Simulation summary

MACE-MPA-0 (machine-learned potential) run on trigonal In4B2N3As3 (P3m1) (remark: doubtful: it relaxed to a cell whose proportions differ from the given one's by over 8%) finished: minimum optical phonon frequency ω_min at the Γ point (imaginary modes negative) = -84.79 1/cm
PET-OMat-S (machine-learned potential) run on Eu2Zn2GeSn (P-6m2) finished: minimum optical phonon frequency ω_min at the Γ point (imaginary modes negative) = -42.76 1/cm
DFT-PBEsol run on V2ZrCo3 (P4/mmm) finished: minimum optical phonon frequency ω_min at the Γ point (imaginary modes negative) = 95.25 1/cm
HSE06+D3 run on rhombohedral CO2 (R-3c), at 4 GPa finished: minimum optical phonon frequency ω_min at the Γ point (imaginary modes negative) = 56.62 1/cm
DFT-r2SCAN run on tetragonal Gd2Zn2In (P4/mbm) finished: minimum optical phonon frequency ω_min at the Γ point (imaginary modes negative) = 57.47 1/cm
DFT-PBEsol run on HfMgTi2As2 (I4mm) finished: minimum optical phonon frequency ω_min at the Γ point (imaginary modes negative) = 90.98 1/cm
MACE-MPA-0 (machine-learned potential) run on trigonal SrV2O6 (P-31m) finished: minimum optical phonon frequency ω_min at the Γ point (imaginary modes negative) = -184.0 1/cm
DFT-PBEsol run on triclinic Rh4Au2Ni5 (P-1) finished: minimum optical phonon frequency ω_min at the Γ point (imaginary modes negative) = 83.41 1/cm
N12 run on tetragonal Ba2Mg2Sb2O (I4/mmm) finished: minimum optical phonon frequency ω_min at the Γ point (imaginary modes negative) = -114.7 1/cm
MACE-MPA-0 (machine-learned potential) run on tetragonal BeAg2PbSe4 (I-4) finished: minimum optical phonon frequency ω_min at the Γ point (imaginary modes negative) = 39.82 1/cm
SevenNet-0 (machine-learned potential) run on hexagonal Mo3Pt2 (P63/mmc) finished: minimum optical phonon frequency ω_min at the Γ point (imaginary modes negative) = 44.34 1/cm
DFT-HSE06 run on TiIrGe (P-6m2) finished: minimum optical phonon frequency ω_min at the Γ point (imaginary modes negative) = 114.1 1/cm
HSE12s run on tetragonal FePtAl2 (P4/mmm) finished: minimum optical phonon frequency ω_min at the Γ point (imaginary modes negative) = 145.3 1/cm
PET-OMat-S (machine-learned potential) run on rhombohedral Pb3Hg2Se2Te3 (R3m) finished: minimum optical phonon frequency ω_min at the Γ point (imaginary modes negative) = -41.64 1/cm
SevenNet-0 (machine-learned potential) run on monoclinic Zr5CrN6 (C2/m) (remark: not the ground state) finished: minimum optical phonon frequency ω_min at the Γ point (imaginary modes negative) = 75.29 1/cm
SevenNet-0 (machine-learned potential) run on tetragonal Ba2ZrO2Se2 (I4/mmm) finished: minimum optical phonon frequency ω_min at the Γ point (imaginary modes negative) = -212.3 1/cm
DFT-PBEsol run on monoclinic Cu3PSSe3 (Cm) finished: minimum optical phonon frequency ω_min at the Γ point (imaginary modes negative) = 50.68 1/cm
DFT-PBEsol run on rhombohedral Ti2FeN (R-3m) finished: minimum optical phonon frequency ω_min at the Γ point (imaginary modes negative) = 131.9 1/cm
PET-OMat-S (machine-learned potential) run on tetragonal HfTaGe (I4/mmm) finished: minimum optical phonon frequency ω_min at the Γ point (imaginary modes negative) = 83.46 1/cm
DFT-PBEsol run on tetragonal Ti2FeIr2PdAl2 (P-4m2) finished: minimum optical phonon frequency ω_min at the Γ point (imaginary modes negative) = 97.86 1/cm
PET-OMat-S (machine-learned potential) run on monoclinic Ta5W3N6 (C2/m) finished: minimum optical phonon frequency ω_min at the Γ point (imaginary modes negative) = -112.9 1/cm
SevenNet-0 (machine-learned potential) run on tetragonal Pb2Ca2Sb2Se (I4/mmm) (remark: doubtful: it relaxed to a cell whose proportions differ from the given one's by over 8%) finished: minimum optical phonon frequency ω_min at the Γ point (imaginary modes negative) = -48.18 1/cm
DFT-PBEsol run on monoclinic LaScO3 (P2/c) finished: minimum optical phonon frequency ω_min at the Γ point (imaginary modes negative) = -67.61 1/cm
PET-OMat-S (machine-learned potential) run on MoZr2TiN2 (Amm2) finished: minimum optical phonon frequency ω_min at the Γ point (imaginary modes negative) = 71.67 1/cm